Within a collision-limit estimate on PBE0-D3(BJ), the gas-phase reaction SiMe3(O2CH) → SiMe3 + O2CH (remark: not checked against measurements) is found to have an upper bound on log10(k∞/s⁻¹) at 200 °C of -34.8, an upper bound on log10(k∞/s⁻¹) at 300 °C of -25.4 and an upper bound on log10(k∞/s⁻¹) at 400 °C of -18.8. the gas-phase reaction GaHMe2 → GaHMe + Me was studied in a collision-limit estimate on CCSD(T)//PBE0-D3(BJ) (remark: not checked against measurements), where its upper bound on log10(k∞/s⁻¹) at 200 °C equals -17.0, its upper bound on log10(k∞/s⁻¹) at 300 °C equals -10.8 and its upper bound on log10(k∞/s⁻¹) at 400 °C equals -6.5. the gas-phase reaction NbCl5(thf) → NbCl5 + THF (thf: tetrahydrofuran) was studied in a collision-limit estimate on r2SCAN-D4//PBE0-D3(BJ) (remark: not checked against measurements), where its upper bound on log10(k∞/s⁻¹) at 200 °C equals 9.1, its upper bound on log10(k∞/s⁻¹) at 300 °C equals 10.7 and its upper bound on log10(k∞/s⁻¹) at 400 °C equals 11.9. Within a collision-limit estimate on r2SCAN-D4//PBE0-D3(BJ), the gas-phase reaction Si(iPr)(NMe2)3 → Si(NMe2)3 + iPr (remark: not checked against measurements) is found to have an upper bound on log10(k∞/s⁻¹) at 200 °C of -12.7, an upper bound on log10(k∞/s⁻¹) at 300 °C of -6.8 and an upper bound on log10(k∞/s⁻¹) at 400 °C of -2.6. Within a collision-limit estimate on ωB97M(2)//PBE0-D3(BJ), the gas-phase reaction GaMe2(NMe2) → GaMe(NMe2) + Me (remark: not checked against measurements) is found to have an upper bound on log10(k∞/s⁻¹) at 200 °C of -17.5, an upper bound on log10(k∞/s⁻¹) at 300 °C of -11.2 and an upper bound on log10(k∞/s⁻¹) at 400 °C of -6.8. the gas-phase reaction PMe2(NHMe) → PMe2 + NHMe was studied in a collision-limit estimate on PBE0-D3(BJ) (remark: not checked against measurements), where its upper bound on log10(k∞/s⁻¹) at 200 °C equals -14.0, its upper bound on log10(k∞/s⁻¹) at 300 °C equals -8.3 and its upper bound on log10(k∞/s⁻¹) at 400 °C equals -4.2. Within a collision-limit estimate on CCSD(T)//PBE0-D3(BJ), the gas-phase reaction SeMe(OMe) → SeMe + OMe (remark: not checked against measurements) is found to have an upper bound on log10(k∞/s⁻¹) at 200 °C of -6.8, an upper bound on log10(k∞/s⁻¹) at 300 °C of -2.5 and an upper bound on log10(k∞/s⁻¹) at 400 °C of 0.5. Within a collision-limit estimate on PBE0-D3(BJ), the gas-phase reaction ZrFCl3 → ZrCl3 + F (remark: not checked against measurements) is found to have an upper bound on log10(k∞/s⁻¹) at 200 °C of -51.4, an upper bound on log10(k∞/s⁻¹) at 300 °C of -39.5 and an upper bound on log10(k∞/s⁻¹) at 400 °C of -31.1. Within a collision-limit estimate on CCSD(T)//PBE0-D3(BJ), the gas-phase reaction Ir(iPr-amd)(chd) → Ir(chd) + iPr-amd (chd: 1,3-cyclohexadiene, iPr-amd: N,N'-diisopropylacetamidinato) (remark: not checked against measurements) is found to have an upper bound on log10(k∞/s⁻¹) at 200 °C of -33.8, an upper bound on log10(k∞/s⁻¹) at 300 °C of -24.2 and an upper bound on log10(k∞/s⁻¹) at 400 °C of -17.4. Within a collision-limit estimate on PBE0-D3(BJ), the gas-phase reaction [Ta(NH2)5]2 → 2 Ta(NH2)5 (remark: not checked against measurements) is found to have an upper bound on log10(k∞/s⁻¹) at 200 °C of 7.2, an upper bound on log10(k∞/s⁻¹) at 300 °C of 9.7 and an upper bound on log10(k∞/s⁻¹) at 400 °C of 11.4. the gas-phase reaction In(mmp) → In + mmp (mmp: 1-methoxy-2-methyl-2-propoxo) was studied in a collision-limit estimate on r2SCAN-D4//PBE0-D3(BJ) (remark: not checked against measurements; spin-orbit coupling is treated only roughly), where its upper bound on log10(k∞/s⁻¹) at 200 °C equals -21.6, its upper bound on log10(k∞/s⁻¹) at 300 °C equals -14.9 and its upper bound on log10(k∞/s⁻¹) at 400 °C equals -10.2. the gas-phase reaction AlCl2(OMe) → AlCl2 + OMe was studied in a collision-limit estimate on ωB97M(2)//PBE0-D3(BJ) (remark: not checked against measurements), where its upper bound on log10(k∞/s⁻¹) at 200 °C equals -33.4, its upper bound on log10(k∞/s⁻¹) at 300 °C equals -24.3 and its upper bound on log10(k∞/s⁻¹) at 400 °C equals -18.0. Within a collision-limit estimate on CCSD(T)//PBE0-D3(BJ), the gas-phase reaction Nb(NtBu)Et3 → Nb(NtBu)Et2 + Et (remark: not checked against measurements) is found to have an upper bound on log10(k∞/s⁻¹) at 200 °C of -10.7, an upper bound on log10(k∞/s⁻¹) at 300 °C of -5.4 and an upper bound on log10(k∞/s⁻¹) at 400 °C of -1.7. Within a collision-limit estimate on r2SCAN-D4//PBE0-D3(BJ), the gas-phase reaction TaCl4(OMe) → TaCl4 + OMe (remark: not checked against measurements) is found to have an upper bound on log10(k∞/s⁻¹) at 200 °C of -23.0, an upper bound on log10(k∞/s⁻¹) at 300 °C of -15.7 and an upper bound on log10(k∞/s⁻¹) at 400 °C of -10.6. Within a collision-limit estimate on PBE0-D3(BJ), the gas-phase reaction Ti(NMe2)3(OtBu) → Ti(NMe2)2(OtBu) + NMe2 (remark: not checked against measurements) is found to have an upper bound on log10(k∞/s⁻¹) at 200 °C of -13.7, an upper bound on log10(k∞/s⁻¹) at 300 °C of -7.8 and an upper bound on log10(k∞/s⁻¹) at 400 °C of -3.7. the gas-phase reaction AlH3(AsH3) → AlH3 + AsH3 was studied in a collision-limit estimate on CCSD(T)//PBE0-D3(BJ) (remark: not checked against measurements), where its upper bound on log10(k∞/s⁻¹) at 200 °C equals 11.4, its upper bound on log10(k∞/s⁻¹) at 300 °C equals 12.2 and its upper bound on log10(k∞/s⁻¹) at 400 °C equals 12.7.